{"compound": "Ta4InC2P", "space_group": "P-6m2, No. 187", "method": "DFT (PBEsol)", "lowest ω_opt(Γ) (< 0 if imaginary) [cm⁻¹]": 75.37, "ρab (phonon-limited, 300 K) [uOhm cm]": 18.80, "c-axis electron-phonon resistivity at 300 K [uOhm cm]": 45.89, "electron-phonon coupling strength λ": 0.532, "average distance an electron travels between collisions at 300 K [nm]": 6.097}
{"compound": "ordered MgSe0.5Te0.5", "space_group": "R3m, No. 160", "system": "ε_biax = -3.6% in the (0001) plane, all other strains zero", "method": "DFT (PBEsol)", "lowest ω_opt(Γ) (< 0 if imaginary) [cm⁻¹]": 32.51}
{"compound": "Zr3Rh2In3", "space_group": "P-62m, No. 189", "method": "PET-OMAD-S (machine-learned potential)", "lowest ω_opt(Γ) (< 0 if imaginary) [cm⁻¹]": 88.25}
{"compound": "InGa2P3", "space_group": "I-4m2, No. 119", "system": "under 2 GPa", "method": "DFT (PBEsol)", "lowest ω_opt(Γ) (< 0 if imaginary) [cm⁻¹]": 68.60, "orientation-averaged phonon thermal conductivity at 300 K [W/(m·K)]": 45.16, "lattice thermal conductivity perpendicular to the c axis at 300 K [W/(m·K)]": 51.15, "directionally averaged lattice thermal conductivity at 300 K without isotope scattering [W/(m·K)]": 47.28}
{"compound": "CaLaPd2As2", "space_group": "P-3m1, No. 164", "method": "HSE06 hybrid DFT", "lowest ω_opt(Γ) (< 0 if imaginary) [cm⁻¹]": 71.64}
{"compound": "Sc2O", "space_group": "P4/nmm", "method": "HSE06 hybrid DFT", "lowest ω_opt(Γ) (< 0 if imaginary) [cm⁻¹]": 175.3}
{"compound": "Pb2MgSnTe4", "space_group": "R3m, No. 160", "system": "under biaxial strain of +1% in the (11-20) plane", "method": "r2SCAN meta-GGA", "lowest ω_opt(Γ) (< 0 if imaginary) [cm⁻¹]": 33.23}
{"compound": "BaMgIn3", "space_group": "I-4m2, No. 119", "method": "HSE06 hybrid DFT", "lowest ω_opt(Γ) (< 0 if imaginary) [cm⁻¹]": 48.59}
{"compound": "Pb2CuZnO4", "space_group": "P4/mmm, No. 123", "method": "DFT (PBEsol)", "lowest ω_opt(Γ) (< 0 if imaginary) [cm⁻¹]": -85.99}
{"compound": "BaGeF4", "space_group": "P4/mmm, No. 123", "method": "SevenNet-l3i5 (machine-learned potential)", "lowest ω_opt(Γ) (< 0 if imaginary) [cm⁻¹]": -242.8}
{"compound": "KRbLaYTe4", "space_group": "P2/m, No. 10", "system": "under biaxial strain of -1.6% in the (001) plane", "method": "PET-OMat-S (machine-learned potential)", "lowest ω_opt(Γ) (< 0 if imaginary) [cm⁻¹]": 43.73}
{"compound": "Hg2Zn4S3Se3", "space_group": "P3m1, No. 156", "system": "uniaxial [0001] strain of +2%", "method": "DFT (PBEsol)", "lowest ω_opt(Γ) (< 0 if imaginary) [cm⁻¹]": 22.71}
{"compound": "ordered Ge0.25Si0.75", "space_group": "I-42d, No. 122", "system": "uniaxial [100] strain of +3%", "method": "MACE-MPA-0 (machine-learned potential)", "lowest ω_opt(Γ) (< 0 if imaginary) [cm⁻¹]": 123.7}
{"compound": "TiHg2Cu3", "space_group": "P-3m1, No. 164", "method": "r2SCAN meta-GGA", "lowest ω_opt(Γ) (< 0 if imaginary) [cm⁻¹]": 52.44}
{"compound": "ZrMo3B4", "space_group": "Pmm2, No. 25", "method": "PET-OMat-S (machine-learned potential)", "lowest ω_opt(Γ) (< 0 if imaginary) [cm⁻¹]": 136.5}
{"compound": "SiC (silicon carbide)", "space_group": "I212121, No. 24", "system": "under 5 GPa", "method": "DFT (PBEsol)", "lowest ω_opt(Γ) (< 0 if imaginary) [cm⁻¹]": 218.8}
{"compound": "Na2Li2SSe", "space_group": "P4mm, No. 99", "method": "DFT (PBEsol)", "remark": "doubtful: two programs disagree under PBEsol", "lowest ω_opt(Γ) (< 0 if imaginary) [cm⁻¹]": 127.5}
{"compound": "Cu2HgTiSSe3", "space_group": "Cm, No. 8", "system": "strained +3% in shear between [001] and [010]", "method": "SevenNet-l3i5+D3(BJ) (machine-learned potential)", "lowest ω_opt(Γ) (< 0 if imaginary) [cm⁻¹]": 28.09}
{"compound": "CrPdNi4", "space_group": "F-43m, No. 216", "system": "lattice parameters set to WPdNi4 values", "method": "r2SCAN meta-GGA", "lowest ω_opt(Γ) (< 0 if imaginary) [cm⁻¹]": 36.62}
{"compound": "Mg2Co3Ga", "space_group": "R-3m, No. 166", "system": "under biaxial strain of +2% in the (0001) plane", "method": "r2SCAN meta-GGA", "lowest ω_opt(Γ) (< 0 if imaginary) [cm⁻¹]": 141.6}
{"compound": "B4P2AsSb", "space_group": "R3m, No. 160", "method": "PET-OMat-S (machine-learned potential)", "lowest ω_opt(Γ) (< 0 if imaginary) [cm⁻¹]": 94.39, "orientation-averaged phonon thermal conductivity at 300 K [W/(m·K)]": 139.9, "lattice thermal conductivity perpendicular to the c axis at 300 K [W/(m·K)]": 179.6, "κL,c(300 K) [W/(m·K)]": 60.60, "directionally averaged lattice thermal conductivity at 300 K without isotope scattering [W/(m·K)]": 158.4}
{"compound": "Hf3ZrGe4Sb4", "space_group": "I4mm, No. 107", "method": "DFT (PBEsol)", "lowest ω_opt(Γ) (< 0 if imaginary) [cm⁻¹]": 88.18}
{"compound": "InAl3SbAs3", "space_group": "P3m1, No. 156", "system": "under biaxial strain of +3% in the (10-10) plane", "method": "HSE06 hybrid DFT", "lowest ω_opt(Γ) (< 0 if imaginary) [cm⁻¹]": 43.65}
{"compound": "ordered K0.5Rb0.5O", "space_group": "Imm2, No. 44", "method": "r2SCAN meta-GGA", "lowest ω_opt(Γ) (< 0 if imaginary) [cm⁻¹]": 115.2, "orientation-averaged phonon thermal conductivity at 300 K [W/(m·K)]": 2.415, "directionally averaged lattice thermal conductivity at 300 K without isotope scattering [W/(m·K)]": 2.418}